formula & space group & method & result \\
\hline
Ba$_{2}$SrCaP$_{2}$O & Cmcm & AM05 & reciprocal of the direction-averaged inverse hole effective mass 0.271 m₀; energy difference ΔE with respect to the Immm ordered configuration -8.002 meV atom⁻¹ \\
HfS2I2 & P-1 & rev-vdW-DF2 & reciprocal of the direction-averaged inverse hole effective mass 1.318 m₀ \\